First-principles data

| Compound | Symmetry | System | Functional | Remark | Result |
|---|---|---|---|---|---|
| Y2Co3RhB4C2 | C222 | - | PBEsol | - | density of states within about 0.4 eV of the Fermi level 0.692 states/eV per atom; energy of mixing from YRh2B2C and YCo2B2C in the I4/mmm structure 5.176 meV/atom |
| CoSi (cobalt monosilicide) | Pnma | (100) slab, 10.6-Å-thick slab | PBEsol | - | calculated band gap 0.0 eV |
| CaAuAl | P4/nmm | (100) surface, 10.7 Å film | r²SCAN | - | work function 3.7 eV |
| Ta2W2S3Se5 | P3m1 | neutral Vac_S defect (site 2 of 3), supercell of 36 atoms | r2SCAN+rVV10 | - | mean outward shift of the defect site's first shell of neighbours -0.002 Å; largest shift of a host atom 0.077 Å |
| PdTe (palladium monotelluride) | R3m | neutral Vac_Te defect, 30-atom supercell, Te-rich conditions | r²SCAN | - | formation energy 1.8 eV |
| Ti2MoCu intermetallic | P4/mmm | (110) slab, 8.9-Å-thick slab | HSE06 | - | work function 4.5 eV |
| zirconium titanium niobium nitride (ZrTi5NbN7) | Cm | O_N defect (site 1 of 7), 1 in every 21 substituted | HSE06 | - | density of states within about 0.4 eV of the Fermi level 0.307 states/eV per atom |
| cubic perovskite strontium ferrate(IV) | - | Co_Fe defect, 1 in every 8 substituted | r²SCAN | - | lattice constant a 3.814 Å; change in volume per atom -1.022 % |
| Fr2AgGaF6 | Fm-3m | neutral F vacancy, 30-atom cell | r2SCAN+D3(BJ)-ATM | doubtful: the moment doesn't fit the electron count, so bands are partly filled on this k-mesh | net spin moment of the cell 0.778 μB; largest spin moment on one atom 0.198 μB |
| Ga2AlAsSe3 | Cm | Ge_Al defect, 1 in every 6 substituted | HSE06 | - | calculated widest gap near the Fermi level 0.822 eV; calculated gap between filled and empty levels 0.000 eV |
| Mg2NiIn8 intermetallic | P4/mmm | neutral Vac_Mg defect, 33-atom supercell, referenced to the pure elements | r²SCAN | - | formation energy 0.2 eV |
| HfMn | Fd-3m | Ta substituting for Hf, 1 in 12 | PET-OMat-S (machine-learned potential) | - | substitution energy 0.1 eV |
| Zr3RuFe2 | P4/mmm | (101) surface, 12.0 Å film | PBEsol | - | work function 3.8 eV |
| Na5SbO5 | C2/m | - | HSE06 | - | mean distance from Na to its 4 nearest neighbours 2.314 Å |
| Ga6P2As3Sb | Pmm2 | neutral P_i defect, 24-atom supercell, referenced to the pure elements | r2SCAN+D3(BJ) | - | formation energy 3.2 eV |
| MoRh2 intermetallic | Pnma | (100) slab, 4.7-Å-thick slab | BEEF-vdW | - | density of states within about 0.2 eV of the Fermi level 1.148 states/eV per atom |
| Sr2MnO3F | P4/nmm | (100) surface, 5.7 Å film | PBEsol | not the ground state | density of states within about 0.2 eV of the Fermi level 0.127 states/eV per atom; spin polarisation near the Fermi level 100 %; largest spin moment on one atom 3.304 μB |
| rhodium iridium telluride (RhIr2Te6) | C2/m | - | PET-MAD-S 1.6 (machine-learned potential) | - | formation energy -0.4 eV per atom |
| HfRhNiSn intermetallic | F-43m | - | PBEsol | - | lowest optical phonon at the zone centre (negative if imaginary) 76.55 cm⁻¹ |
| HP2-silicon disulfide | - | Ni_Si defect (site 3 of 3), 1 in every 12 substituted | HSE06 | - | calculated widest gap near the Fermi level 1.757 eV; calculated gap between filled and empty levels 1.757 eV |
| Cs2IrCl4Br2 (100) surface | I4/mmm | 3.7-Å-thick slab | r2SCAN+SOC | doubtful | electron affinity 5.6 eV |
| cobalt nickel arsenide (CoNiAs) | P-62m | (10-10) slab, 15.6-Å-thick slab | AM05 | - | density of states within about 0.2 eV of the Fermi level 0.921 states/eV per atom |
| NbMo6 | R-3m | (10-11) surface, 7.6 Å film | SCAN+rVV10 | - | work function 4.1 eV |
| MgPdGa | Pnma | (010) surface, 4.2 Å film | HSE06 | doubtful: it includes the strain energy of another functional's geometry | surface energy 1.1 J/m² |